Relaxed structures from a DFT study of an adlayer of CuCp on Al/Cu-terminated θ-CuAl2(101)

They can include metastable forms and reference structures, such as a clean host or a free molecule. Learned potentials proposed many of the starting structures, and made any amorphous part.

A slab (Al48C25Cu29H25), relaxed in rev-vdW-DF2 with the first 30 atoms held:
127
Lattice="12.0884 0 0 -3.0221 11.6434 0 0 0 25" pbc="T T F"
Al 3.979 2.763 6
Al 10.023 2.763 6
Al 0.957 6.644 6
Al 7.001 6.644 6
Al -2.065 10.525 6
Al 3.979 10.525 6
Cu 0 1.254 6.348
Cu 6.044 1.254 6.348
Cu 3.022 5.135 6.348
Cu 9.066 5.135 6.348
Cu 0 9.016 6.348
Cu 6.044 9.016 6.348
Al 0.957 3.626 6.696
Al 7.001 3.626 6.696
Al 3.979 7.507 6.696
Al 10.023 7.507 6.696
Al 0.957 11.388 6.696
Al 7.001 11.388 6.696
Al 2.065 1.235 7.896
Al 8.11 1.235 7.896
Al -0.957 5.116 7.896
Al 5.088 5.116 7.896
Al 2.065 8.997 7.896
Al 8.11 8.997 7.896
Cu 3.022 3.607 8.244
Cu 9.066 3.607 8.244
Cu 0 7.488 8.244
Cu 6.044 7.488 8.244
Cu 3.022 11.369 8.244
Cu 9.066 11.369 8.244
Al 5.056 2.066 8.604
Al 11.124 2.092 8.598
Al 1.98 5.93 8.585
Al 8.067 5.963 8.59
Al -0.985 9.864 8.608
Al 5.087 9.868 8.617
Al 7.048 3.561 9.725
Al 3.95 7.476 9.671
Al 9.981 7.524 9.711
Al 0.998 3.55 9.841
Al 0.981 11.301 9.802
Al 7.024 11.348 9.913
Cu 9.083 2.026 10.147
Cu 3.016 1.991 10.168
Cu 5.957 5.982 10.215
Cu 3.046 9.85 10.213
Cu 9.075 9.889 10.217
Al 0.944 0.6 10.345
Al 7.049 0.587 10.34
Cu -0.077 5.98 10.311
Al 1.061 8.348 10.31
Al 6.989 8.417 10.31
Al 4 4.315 10.481
Al 10.083 4.296 10.534
Al 2.058 5.846 11.538
Al 8.037 5.887 11.508
Al 4.942 1.98 11.759
Al -1.043 9.609 11.815
Al 4.981 9.806 11.769
Cu 6.059 4.229 11.916
Al 10.931 1.961 11.953
Cu 3.097 8.107 11.973
Cu 8.877 8.226 11.967
Cu 3.047 0.278 12.064
Cu 0.068 4.226 12.105
Cu 9.007 0.414 12.159
Al 7.688 2.514 12.314
Al -1.582 6.443 12.304
Al 1.625 2.306 12.379
Al 4.511 6.169 12.5
Cu 0.61 7.728 12.545
Cu 6.44 0.173 12.624
Cu 6.367 7.827 12.568
Cu -2.496 11.554 12.638
Al 1.592 10.077 12.706
Al 7.492 10.139 12.81
Cu 9.211 2.007 14.099
H 6.184 4.592 14.17
H 11.063 3.916 14.407
C -0.588 4.909 14.391
C 5.645 5.517 14.404
C -1.345 6.137 14.396
H 1.582 4.494 14.543
C 0.774 5.218 14.488
H 7.364 6.955 14.533
C -0.375 7.21 14.524
H 11.499 0.827 14.597
C 0.914 6.637 14.572
C 6.285 6.805 14.594
H -0.641 8.24 14.741
C 3.256 11.284 14.691
C 8.707 11.41 14.696
H 9.718 6.231 14.754
H 1.843 7.163 14.764
H 4.344 11.268 14.773
H 2.824 9.092 14.938
C 2.429 10.105 14.881
C 5.463 0.765 15.026
H 5.797 1.797 15.019
C 4.362 5.582 15.017
C 7.668 10.409 14.966
H 3.664 4.748 15.085
H 6.615 10.678 15.089
C -2.172 10.9 15.225
H -1.227 11.428 15.199
C 1.165 10.544 15.337
C 4.193 0.312 15.395
H 9.083 4.41 15.44
C 5.383 7.598 15.357
C 4.219 6.86 15.602
H 0.337 9.893 15.603
H 3.359 0.954 15.671
H 5.556 8.621 15.685
C 8.301 9.357 15.683
C 8.96 3.381 15.76
C -2.428 9.648 15.819
C 10.015 2.427 16.015
H 11.085 2.631 15.993
H 7.808 8.475 16.084
H 3.36 7.207 16.171
C 7.757 2.829 16.271
H 6.788 3.326 16.255
H -1.706 9.022 16.341
C 9.416 1.312 16.677
C 8.044 1.566 16.833
H 9.952 0.433 17.03
H 7.319 0.894 17.287

A slab (Al48C25Cu29H25), relaxed in rev-vdW-DF2 with the first 30 atoms held:
127
Lattice="12.0884 0 0 -3.0221 11.6434 0 0 0 25" pbc="T T F"
Al 3.979 2.763 6
Al 10.023 2.763 6
Al 0.957 6.644 6
Al 7.001 6.644 6
Al -2.065 10.525 6
Al 3.979 10.525 6
Cu 0 1.254 6.348
Cu 6.044 1.254 6.348
Cu 3.022 5.135 6.348
Cu 9.066 5.135 6.348
Cu 0 9.016 6.348
Cu 6.044 9.016 6.348
Al 0.957 3.626 6.696
Al 7.001 3.626 6.696
Al 3.979 7.507 6.696
Al 10.023 7.507 6.696
Al 0.957 11.388 6.696
Al 7.001 11.388 6.696
Al 2.065 1.235 7.896
Al 8.11 1.235 7.896
Al -0.957 5.116 7.896
Al 5.088 5.116 7.896
Al 2.065 8.997 7.896
Al 8.11 8.997 7.896
Cu 3.022 3.607 8.244
Cu 9.066 3.607 8.244
Cu 0 7.488 8.244
Cu 6.044 7.488 8.244
Cu 3.022 11.369 8.244
Cu 9.066 11.369 8.244
Al 5.079 2.074 8.613
Al 11.121 2.088 8.61
Al 2.017 5.948 8.618
Al 8.095 5.969 8.602
Al 5.079 9.831 8.57
Al -0.958 9.857 8.609
Al 9.999 7.501 9.684
Al 7.001 11.319 9.72
Al 0.974 3.589 9.782
Al 7.008 3.595 9.788
Al 4.006 7.464 9.764
Al 0.979 11.309 9.804
Cu 6.026 5.928 10.117
Cu 3.062 9.776 10.105
Cu 9.033 9.821 10.127
Cu 3.025 2.042 10.216
Cu 9.057 2.061 10.197
Cu -0.071 5.974 10.29
Al 1.096 8.281 10.321
Al 7.077 0.446 10.426
Al 1.076 0.485 10.352
Al 3.992 4.375 10.503
Al 9.922 4.417 10.545
Al 6.887 8.288 10.482
Al 5.103 1.993 11.595
Al 11.13 1.962 11.579
Al 2.056 5.85 11.658
Al -1.023 9.658 11.661
Al 7.84 5.947 11.92
Cu 8.941 8.199 11.922
Cu 9.096 0.382 11.984
Cu 6.003 4.278 12.027
Al 4.846 9.793 12.001
Cu 3.038 0.364 12.116
Cu 0.002 4.27 12.062
Cu 3.047 8.117 12.095
Al -1.589 6.422 12.311
Al 4.75 6.428 12.324
Al 7.536 10.139 12.344
Al 1.732 10.245 12.263
Al 1.658 2.493 12.374
Al 7.813 2.647 12.352
Cu 0.44 0.027 12.638
Cu 0.559 7.831 12.608
Cu 6.637 0.334 12.877
Cu 6.366 5.733 13.97
Cu 3.224 9.768 14.117
H 4.136 0.68 14.434
C 3.067 0.868 14.366
C 8.382 2.689 14.41
H 11.046 3.889 14.444
C -0.652 4.904 14.432
C -1.486 6.076 14.431
C 2.445 2.163 14.547
H 8.533 3.764 14.518
H 10.465 1.833 14.552
C 0.685 5.308 14.581
C -0.607 7.21 14.605
H -0.79 10.46 14.634
C -0.962 11.533 14.589
C 9.393 1.685 14.653
C 7.108 2.051 14.693
H 3.008 3.092 14.669
H 1.555 4.664 14.658
H 9.542 6.081 14.675
C 0.722 6.728 14.68
H 6.156 2.571 14.77
H -0.948 8.218 14.83
C 0.835 0.547 14.898
C 1.094 1.94 14.924
H 1.597 7.313 14.935
C 8.774 0.496 15.002
C 7.352 0.698 15.015
H 5.458 8.21 15.137
H 12.012 0.063 15.245
H 0.384 2.708 15.212
H 6.243 11.194 15.226
C 5.873 7.252 15.441
H 8.074 7.637 15.378
H 6.625 0.052 15.509
H 0.924 9.389 15.542
C 7.256 6.943 15.565
C 5.13 6.087 15.82
H 3.221 7.961 15.807
H 4.046 5.996 15.852
C 7.366 5.592 16.02
C 1.837 9.729 16.025
C 3.094 9.013 16.062
C 6.053 5.07 16.174
H 8.287 5.075 16.28
H 5.802 4.075 16.531
C 1.924 10.799 16.937
C 3.914 9.674 17.038
H 1.141 11.532 17.13
H 4.919 9.368 17.323
C 3.193 10.75 17.563
H 3.563 11.463 18.299

A slab (Al48C25Cu29H25), relaxed in rev-vdW-DF2 with the first 30 atoms held:
127
Lattice="12.0884 0 0 -3.0221 11.6434 0 0 0 25" pbc="T T F"
Al 3.979 2.763 6
Al 10.023 2.763 6
Al 0.957 6.644 6
Al 7.001 6.644 6
Al -2.065 10.525 6
Al 3.979 10.525 6
Cu 0 1.254 6.348
Cu 6.044 1.254 6.348
Cu 3.022 5.135 6.348
Cu 9.066 5.135 6.348
Cu 0 9.016 6.348
Cu 6.044 9.016 6.348
Al 0.957 3.626 6.696
Al 7.001 3.626 6.696
Al 3.979 7.507 6.696
Al 10.023 7.507 6.696
Al 0.957 11.388 6.696
Al 7.001 11.388 6.696
Al 2.065 1.235 7.896
Al 8.11 1.235 7.896
Al -0.957 5.116 7.896
Al 5.088 5.116 7.896
Al 2.065 8.997 7.896
Al 8.11 8.997 7.896
Cu 3.022 3.607 8.244
Cu 9.066 3.607 8.244
Cu 0 7.488 8.244
Cu 6.044 7.488 8.244
Cu 3.022 11.369 8.244
Cu 9.066 11.369 8.244
Al 5.057 2.068 8.607
Al 11.124 2.091 8.598
Al 1.979 5.929 8.585
Al 8.065 5.964 8.587
Al -0.984 9.865 8.608
Al 5.085 9.868 8.616
Al 7.048 3.564 9.729
Al 3.949 7.475 9.671
Al 9.98 7.524 9.71
Al 0.997 3.549 9.841
Al 0.981 11.303 9.803
Al 7.025 11.346 9.915
Cu 9.082 2.023 10.146
Cu 3.016 1.993 10.171
Cu 5.953 5.984 10.219
Cu 3.046 9.849 10.217
Cu 9.075 9.888 10.214
Al 0.943 0.602 10.346
Al 7.05 0.584 10.34
Cu -0.079 5.978 10.31
Al 1.061 8.346 10.31
Al 6.988 8.42 10.307
Al 4 4.318 10.484
Al 10.083 4.292 10.532
Al 2.052 5.843 11.54
Al 8.04 5.89 11.495
Al 4.941 1.98 11.764
Al -1.046 9.612 11.811
Al 4.983 9.8 11.77
Cu 6.059 4.234 11.923
Al 10.928 1.963 11.952
Cu 3.094 8.102 11.974
Cu 8.878 8.225 11.964
Cu 3.038 0.281 12.064
Cu 0.064 4.225 12.106
Cu 9.01 0.408 12.162
Al 7.686 2.508 12.31
Al -1.586 6.434 12.304
Al 1.62 2.309 12.385
Al 4.495 6.16 12.525
Cu 0.6 7.727 12.544
Cu 6.446 0.172 12.626
Cu 6.368 7.804 12.557
Cu -2.51 11.551 12.635
Al 1.589 10.081 12.692
Al 7.488 10.123 12.82
Cu 9.203 2.007 14.101
H 6.279 4.596 14.158
H -0.992 3.908 14.427
C -0.579 4.911 14.405
C 5.717 5.505 14.401
C -1.365 6.121 14.397
C 0.774 5.253 14.508
C -0.423 7.218 14.523
H 11.474 0.824 14.586
H 1.601 4.55 14.566
C 0.88 6.676 14.581
C 6.315 6.804 14.611
H 7.389 6.991 14.56
H 9.692 6.195 14.742
H -0.717 8.242 14.727
C 3.256 11.274 14.692
C 8.691 11.41 14.7
H 1.793 7.227 14.78
H 4.343 11.252 14.784
H 2.81 9.085 14.931
C 2.42 10.1 14.87
C 5.465 0.759 15.017
H 5.805 1.79 15.017
H 3.736 4.681 15.012
C 4.407 5.537 14.959
C 7.657 10.404 14.975
H 6.602 10.666 15.09
C -2.188 10.917 15.242
H -1.247 11.453 15.215
C 1.152 10.545 15.31
C 4.187 0.313 15.369
C 5.373 7.573 15.351
H 9.079 4.398 15.452
H 3.354 0.961 15.633
C 4.22 6.81 15.553
H 0.316 9.899 15.561
H 5.515 8.598 15.689
C 8.295 9.367 15.708
C 8.949 3.37 15.771
C -2.436 9.67 15.85
C 9.998 2.409 16.023
H 11.069 2.607 16.001
H 3.335 7.131 16.097
H 7.804 8.488 16.12
C 7.744 2.828 16.289
H 6.778 3.331 16.277
H -1.712 9.058 16.385
C 9.393 1.299 16.69
C 8.024 1.565 16.852
H 9.924 0.417 17.041
H 7.296 0.899 17.311

A slab (Al48C30Cu30H30), relaxed in rev-vdW-DF2 with the first 30 atoms held:
138
Lattice="12.0884 0 0 -3.0221 11.6434 0 0 0 25" pbc="T T F"
Al 3.979 2.763 6
Al 10.023 2.763 6
Al 0.957 6.644 6
Al 7.001 6.644 6
Al -2.065 10.525 6
Al 3.979 10.525 6
Cu 0 1.254 6.348
Cu 6.044 1.254 6.348
Cu 3.022 5.135 6.348
Cu 9.066 5.135 6.348
Cu 0 9.016 6.348
Cu 6.044 9.016 6.348
Al 0.957 3.626 6.696
Al 7.001 3.626 6.696
Al 3.979 7.507 6.696
Al 10.023 7.507 6.696
Al 0.957 11.388 6.696
Al 7.001 11.388 6.696
Al 2.065 1.235 7.896
Al 8.11 1.235 7.896
Al -0.957 5.116 7.896
Al 5.088 5.116 7.896
Al 2.065 8.997 7.896
Al 8.11 8.997 7.896
Cu 3.022 3.607 8.244
Cu 9.066 3.607 8.244
Cu 0 7.488 8.244
Cu 6.044 7.488 8.244
Cu 3.022 11.369 8.244
Cu 9.066 11.369 8.244
Al 5.039 2.071 8.629
Al 11.117 2.084 8.616
Al 8.066 5.942 8.593
Al 2.054 5.962 8.606
Al -0.952 9.847 8.608
Al 5.018 9.817 8.604
Al 10.025 7.447 9.695
Al 6.973 11.341 9.691
Al 0.977 3.581 9.762
Al 7 3.57 9.789
Al 3.998 7.447 9.791
Al 0.972 11.341 9.768
Cu 9.09 9.829 10.127
Cu 9.059 2.096 10.191
Cu 0.033 5.951 10.159
Cu 6.043 5.954 10.195
Cu 3.001 9.841 10.25
Cu 3.011 2.098 10.252
Al 0.988 0.557 10.437
Al 6.995 0.624 10.362
Al 10.059 4.434 10.365
Al 3.992 4.513 10.383
Al 0.987 8.321 10.438
Al 7.01 8.315 10.357
Al 5.027 2.023 11.768
Al 11.031 2.014 11.752
Al 7.992 5.888 11.762
Al -1.061 9.76 11.834
Al 4.985 9.774 11.758
Al 1.978 5.858 11.874
Cu 9.025 8.188 11.936
Cu 2.99 0.371 11.993
Cu 8.989 0.443 11.953
Cu -0.032 4.298 11.982
Cu 6.022 4.305 12.011
Cu 3.014 8.102 12.016
Al -1.388 6.462 12.216
Al 7.68 10.367 12.178
Al 1.597 2.564 12.516
Al 1.608 10.273 12.563
Cu 6.581 0.265 12.722
Al 7.691 2.608 12.71
Cu 3.603 4.13 12.741
Cu 9.66 4.28 12.805
Al 4.721 6.442 12.768
Cu 6.643 8.176 12.781
Cu 0.485 0.223 12.905
Cu 0.499 7.963 12.876
H -0.074 6.114 14.343
H 10.467 2.46 14.438
H 7.594 6.445 14.399
H 9.149 10.029 14.422
H 2.594 1.234 14.488
H 2.858 9.02 14.488
C 2.342 2.29 14.576
C 9.605 3.098 14.623
C 6.704 7.041 14.603
C 2.516 10.049 14.608
H 6.851 11.527 14.621
C 3.355 3.338 14.711
C -0.079 7.153 14.717
H 9.785 7.663 14.698
C 3.436 11.18 14.729
H 4.421 3.109 14.786
H 4.518 11.036 14.789
C 9.074 11.061 14.802
C 8.27 2.553 14.865
C 5.411 6.444 14.929
H 8.12 1.479 14.968
H 5.293 5.364 15.031
H 0.217 2.217 15.242
C 1.141 2.782 15.154
C 9.65 4.381 15.226
C -1.359 7.665 15.244
C 6.715 8.35 15.158
H 7.569 9.02 15.199
C 1.291 10.428 15.218
C 7.76 11.576 15.223
H 10.525 5.02 15.31
H 0.408 9.797 15.281
C 5.745 0.541 15.445
C 2.71 4.416 15.376
C 7.574 3.528 15.646
C 1.367 4.086 15.615
C 4.452 0.089 15.72
H 3.195 5.337 15.68
C 4.712 7.411 15.711
H 6.15 1.493 15.768
C 8.4 4.63 15.845
H 1.895 7.006 15.793
C 0.862 7.33 15.827
C 5.483 8.567 15.817
C -2.142 11.313 15.949
H 6.553 3.444 16.017
H -1.117 10.97 16.024
H 0.638 4.729 16.101
H 3.687 0.655 16.247
H 3.729 7.288 16.157
H 5.201 9.478 16.34
H 8.144 5.533 16.395
C 10.898 0.489 16.474
C -1.167 8.12 16.523
C 0.165 0.307 16.933
C 0.213 7.9 16.891
H 10.106 0.997 17.025
H -1.922 8.585 17.156
H 0.659 8.165 17.85
H 0.55 0.631 17.899

A slab (Al48C30Cu30H30), relaxed in rev-vdW-DF2 with the first 30 atoms held:
138
Lattice="12.0884 0 0 -3.0221 11.6434 0 0 0 25" pbc="T T F"
Al 3.979 2.763 6
Al 10.023 2.763 6
Al 0.957 6.644 6
Al 7.001 6.644 6
Al -2.065 10.525 6
Al 3.979 10.525 6
Cu 0 1.254 6.348
Cu 6.044 1.254 6.348
Cu 3.022 5.135 6.348
Cu 9.066 5.135 6.348
Cu 0 9.016 6.348
Cu 6.044 9.016 6.348
Al 0.957 3.626 6.696
Al 7.001 3.626 6.696
Al 3.979 7.507 6.696
Al 10.023 7.507 6.696
Al 0.957 11.388 6.696
Al 7.001 11.388 6.696
Al 2.065 1.235 7.896
Al 8.11 1.235 7.896
Al -0.957 5.116 7.896
Al 5.088 5.116 7.896
Al 2.065 8.997 7.896
Al 8.11 8.997 7.896
Cu 3.022 3.607 8.244
Cu 9.066 3.607 8.244
Cu 0 7.488 8.244
Cu 6.044 7.488 8.244
Cu 3.022 11.369 8.244
Cu 9.066 11.369 8.244
Al 5.096 2.129 8.593
Al 11.127 2.112 8.606
Al 2.077 5.97 8.624
Al 8.093 5.964 8.618
Al -1.008 9.824 8.586
Al 5.017 9.829 8.578
Al 0.933 11.388 9.691
Al 6.958 11.389 9.656
Al 0.993 3.579 9.84
Al 4.044 7.448 9.823
Al 10.076 7.427 9.834
Al 7.033 3.579 9.896
Cu 3.035 2.057 10.123
Cu 9.076 2.126 10.192
Cu 6.018 5.846 10.169
Cu 0.01 5.877 10.159
Cu 8.972 9.821 10.242
Al 1.008 0.579 10.296
Al 6.96 0.705 10.273
Al 10.056 4.471 10.305
Cu 2.936 9.87 10.293
Al 3.933 4.324 10.509
Al 1.022 8.125 10.512
Al 7.058 8.112 10.537
Al 5.097 9.748 11.443
Al -1.021 9.752 11.509
Al 11.022 1.859 11.792
Cu 8.945 0.422 11.876
Cu 2.955 0.406 11.959
Al 4.821 1.966 12.012
Al 1.782 5.799 12.014
Cu 5.971 4.173 12.15
Al 7.795 5.851 12.083
Cu 3.076 8.101 12.055
Cu 9.093 8.119 12.074
Cu -0.099 4.173 12.151
Al 4.528 6.145 12.341
Al 1.431 10.182 12.312
Al 7.552 10.314 12.3
Al 1.65 2.502 12.376
Al -1.497 6.197 12.356
Cu 9.401 3.754 12.478
Cu 3.526 11.559 12.458
Cu 0.573 0.094 12.596
Al 7.448 2.251 12.742
Cu 3.204 1.641 14.057
Cu 0.059 5.692 14.124
Cu 6.093 5.727 14.151
H 4.804 8.26 14.21
C 2.607 8.595 14.246
C 3.969 8.951 14.214
H -1.225 8.391 14.344
C 8.669 8.743 14.307
C -2.057 9.09 14.34
H 2.208 7.59 14.354
H 8.261 7.738 14.382
C 1.817 9.801 14.367
C 7.881 9.952 14.401
C 4.072 10.365 14.362
H 8.974 4.311 14.536
C -1.955 10.501 14.507
C 2.769 10.898 14.456
H 4.991 10.923 14.514
C 8.915 3.214 14.552
C 8.831 11.043 14.554
H -1.044 11.048 14.731
H 5.518 0.259 14.763
H 0.835 9.844 14.839
H 6.873 9.992 14.815
H 11.596 0.406 14.869
C 7.655 2.55 14.909
H 6.697 3.069 14.935
H 11.016 2.624 14.985
C 9.956 2.396 15.083
H 6.399 8.122 15.565
C 7.982 1.428 15.693
H 2.653 3.502 15.708
C 9.384 1.318 15.768
C 6.227 7.074 15.783
H 5.064 2.334 15.919
C 2.817 2.45 15.934
H 2.253 5.731 15.881
C 1.169 5.78 15.933
H 0.735 7.989 15.924
C 4.113 1.822 16.043
H 8.313 6.26 16.03
C 0.369 6.969 15.955
H 4.004 6.976 16.01
C 0.287 4.674 16.148
C 7.238 6.097 16.055
C 4.964 6.473 16.063
H 7.269 0.763 16.176
H 0.584 3.637 16.229
C -0.976 6.584 16.192
H 9.922 0.533 16.299
C -1.022 5.176 16.316
H -1.814 7.267 16.302
C 1.868 1.55 16.509
H 10.182 4.58 16.521
C 6.587 4.933 16.549
C 5.197 5.158 16.541
H 0.794 1.709 16.593
C 3.922 0.574 16.703
H 7.087 4.034 16.896
H 4.435 4.454 16.866
C 2.554 0.419 16.983
H 1.685 11.511 16.969
H -0.925 11.2 17.467

A slab (Al48C30Cu30H30), relaxed in rev-vdW-DF2 with the first 30 atoms held:
138
Lattice="12.0884 0 0 -3.0221 11.6434 0 0 0 25" pbc="T T F"
Al 3.979 2.763 6
Al 10.023 2.763 6
Al 0.957 6.644 6
Al 7.001 6.644 6
Al -2.065 10.525 6
Al 3.979 10.525 6
Cu 0 1.254 6.348
Cu 6.044 1.254 6.348
Cu 3.022 5.135 6.348
Cu 9.066 5.135 6.348
Cu 0 9.016 6.348
Cu 6.044 9.016 6.348
Al 0.957 3.626 6.696
Al 7.001 3.626 6.696
Al 3.979 7.507 6.696
Al 10.023 7.507 6.696
Al 0.957 11.388 6.696
Al 7.001 11.388 6.696
Al 2.065 1.235 7.896
Al 8.11 1.235 7.896
Al -0.957 5.116 7.896
Al 5.088 5.116 7.896
Al 2.065 8.997 7.896
Al 8.11 8.997 7.896
Cu 3.022 3.607 8.244
Cu 9.066 3.607 8.244
Cu 0 7.488 8.244
Cu 6.044 7.488 8.244
Cu 3.022 11.369 8.244
Cu 9.066 11.369 8.244
Al 5.073 2.084 8.617
Al 11.084 2.072 8.629
Al 2.022 5.943 8.593
Al 8.1 5.964 8.605
Al -1.026 9.818 8.605
Al 5.094 9.849 8.609
Al 3.981 7.449 9.693
Al 0.928 11.342 9.691
Al 0.955 3.572 9.789
Al 7.021 3.581 9.764
Al 10.04 7.451 9.793
Al 7.015 11.344 9.772
Cu 3.046 9.832 10.126
Cu 3.015 2.098 10.19
Cu 6.078 5.95 10.153
Cu -0.002 5.958 10.195
Cu 9.043 9.843 10.249
Cu 9.055 2.1 10.252
Al 0.949 0.626 10.363
Al 7.03 0.561 10.439
Al 4.016 4.436 10.366
Al 10.034 4.518 10.38
Al 0.964 8.32 10.358
Al 7.025 8.324 10.445
Al 4.988 2.021 11.754
Al 11.069 2.029 11.771
Al 1.95 5.893 11.761
Al -1.06 9.778 11.76
Al 4.983 9.768 11.837
Al 8.018 5.868 11.877
Cu 2.983 8.191 11.934
Cu 2.946 0.449 11.956
Cu 9.03 0.38 11.997
Cu -0.024 4.31 12.01
Cu 6.015 4.304 11.984
Cu 9.052 8.111 12.018
Al 4.664 6.468 12.209
Al 1.642 10.377 12.177
Al 7.643 2.569 12.523
Al 7.654 10.285 12.567
Cu 0.539 0.277 12.725
Al 1.65 2.619 12.71
Cu 9.646 4.141 12.737
Cu 3.62 4.291 12.807
Al -1.323 6.455 12.756
Cu 0.605 8.186 12.781
Cu 6.529 0.238 12.911
Cu 6.541 7.981 12.896
H 4.43 2.488 14.447
H 5.984 6.157 14.369
H 1.539 6.439 14.399
H 3.109 10.049 14.433
H 8.665 1.275 14.504
H 8.896 9.042 14.494
C 8.4 2.327 14.589
C 3.566 3.124 14.629
C 0.656 7.044 14.599
H 3.727 7.68 14.645
C 8.557 10.072 14.614
H 0.804 11.534 14.628
C 9.396 3.391 14.718
C 5.954 7.193 14.747
C -2.607 11.201 14.732
H 10.465 3.179 14.806
H -1.525 11.053 14.79
C 3.03 11.082 14.807
C 2.231 2.576 14.865
C -0.647 6.463 14.918
H 2.084 1.501 14.968
H -0.778 5.387 15.03
C 0.678 8.356 15.146
H 6.271 2.231 15.241
C 7.187 2.808 15.151
C 3.606 4.407 15.234
C 4.652 7.696 15.224
H 1.54 9.015 15.193
C 7.335 10.455 15.229
C 1.713 11.592 15.228
H 4.478 5.049 15.318
H 6.451 9.827 15.295
C 8.729 4.47 15.363
C 11.796 0.564 15.451
C 1.53 3.549 15.645
C 7.391 4.122 15.597
C 10.502 0.116 15.73
H 9.196 5.404 15.654
C -1.342 7.444 15.688
H 0.116 1.515 15.772
C 2.354 4.652 15.85
C -0.558 8.59 15.796
H 7.887 7.063 15.904
C 6.851 7.383 15.89
H 0.508 3.463 16.013
H 4.93 11.01 16.023
C 3.903 11.346 15.95
H 6.65 4.758 16.074
H 9.756 7.335 16.122
H 9.742 0.684 16.261
H -0.833 9.508 16.312
H 2.094 5.554 16.4
C 4.85 0.511 16.477
C 4.792 8.163 16.507
C 6.208 0.339 16.933
C 6.158 7.956 16.926
H 4.057 1.017 17.028
H 4.011 8.627 17.109
H 6.594 0.67 17.897
H 6.567 8.227 17.899

A slab (Al48C30Cu30H30), relaxed in rev-vdW-DF2 with the first 30 atoms held:
138
Lattice="12.0884 0 0 -3.0221 11.6434 0 0 0 25" pbc="T T F"
Al 3.979 2.763 6
Al 10.023 2.763 6
Al 0.957 6.644 6
Al 7.001 6.644 6
Al -2.065 10.525 6
Al 3.979 10.525 6
Cu 0 1.254 6.348
Cu 6.044 1.254 6.348
Cu 3.022 5.135 6.348
Cu 9.066 5.135 6.348
Cu 0 9.016 6.348
Cu 6.044 9.016 6.348
Al 0.957 3.626 6.696
Al 7.001 3.626 6.696
Al 3.979 7.507 6.696
Al 10.023 7.507 6.696
Al 0.957 11.388 6.696
Al 7.001 11.388 6.696
Al 2.065 1.235 7.896
Al 8.11 1.235 7.896
Al -0.957 5.116 7.896
Al 5.088 5.116 7.896
Al 2.065 8.997 7.896
Al 8.11 8.997 7.896
Cu 3.022 3.607 8.244
Cu 9.066 3.607 8.244
Cu 0 7.488 8.244
Cu 6.044 7.488 8.244
Cu 3.022 11.369 8.244
Cu 9.066 11.369 8.244
Al 5.091 2.082 8.624
Al 11.138 2.083 8.624
Al 2.017 5.952 8.594
Al 8.061 5.951 8.594
Al -0.961 9.881 8.581
Al 5.084 9.88 8.58
Al 3.951 7.509 9.707
Al 9.996 7.508 9.706
Al 1.007 3.56 9.81
Al 7.05 3.558 9.809
Al 0.989 11.338 9.808
Al 7.034 11.337 9.804
Cu 2.997 1.98 10.132
Cu 9.043 1.98 10.129
Cu 3.036 9.821 10.122
Cu 9.08 9.82 10.123
Cu -0.092 5.959 10.252
Cu 5.951 5.957 10.252
Al 0.941 8.404 10.295
Al 6.986 8.398 10.296
Al 0.958 0.434 10.512
Al 7.004 0.433 10.509
Al 4.015 4.245 10.524
Al 10.061 4.245 10.523
Al 2.018 5.876 11.496
Al 8.062 5.871 11.497
Al 4.926 1.891 11.84
Al 10.968 1.893 11.845
Cu 2.936 8.171 11.946
Cu 8.982 8.166 11.943
Al 4.839 9.77 12.049
Cu 2.99 0.361 12.117
Cu 9.036 0.357 12.107
Cu 0.037 4.231 12.054
Cu 6.082 4.226 12.054
Al -1.208 9.772 12.052
Al 1.568 2.327 12.318
Al 7.615 2.324 12.316
Al -1.55 6.348 12.296
Al 4.494 6.352 12.293
Al 1.584 10.244 12.348
Al 7.627 10.24 12.342
Cu 0.521 7.824 12.556
Cu 6.571 7.818 12.561
Cu 3.219 9.512 13.947
Cu 9.25 9.497 13.945
Cu 3.106 1.838 14.13
Cu 9.18 1.832 14.111
H 5.12 3.757 14.346
H 7.728 4.324 14.321
H 1.716 4.359 14.313
C -0.463 4.763 14.271
C 5.553 4.752 14.267
C 0.907 5.082 14.293
C 6.927 5.056 14.296
H -0.884 3.764 14.356
C -1.222 5.99 14.376
C 4.808 5.987 14.373
C 1.043 6.488 14.464
C 7.078 6.46 14.471
C 5.797 7.046 14.52
C -0.244 7.06 14.518
H 1.97 7.028 14.633
H 8.011 6.989 14.642
H 9.868 6.049 14.81
H 3.807 6.056 14.8
H -0.49 8.073 14.824
H 5.561 8.06 14.83
H 0.673 0.422 14.998
H 6.802 0.418 15.02
C -2.62 11.071 15.342
H 7.236 11.108 15.283
H 1.246 11.175 15.271
C 3.476 11.073 15.355
H 3.377 4.096 15.515
H 9.413 4.09 15.47
C 2.137 10.597 15.493
C 8.145 10.556 15.497
C -1.712 10.047 15.748
C 3.07 3.103 15.832
C 9.131 3.096 15.806
C 4.348 10.021 15.768
H 5.43 10.093 15.835
H -0.632 10.151 15.796
H 5.057 2.027 15.987
H 11.142 2.064 15.959
C 8.239 9.24 16.037
C 2.186 9.276 16.027
C 3.975 2.015 16.124
C 10.063 2.034 16.109
C 3.544 8.916 16.189
C 9.609 8.921 16.184
H 7.405 8.594 16.301
H 1.33 8.654 16.278
C 1.831 2.814 16.484
C 7.905 2.791 16.477
H 7.009 3.408 16.466
H 0.95 3.453 16.477
H 3.911 7.978 16.6
H 10.007 7.996 16.596
C 3.262 1.098 16.949
C 9.381 1.12 16.962
C 1.965 1.596 17.166
C 8.075 1.592 17.184
H 3.664 0.175 17.36
H 9.81 0.216 17.389
H 1.184 1.101 17.742
H 7.313 1.093 17.78
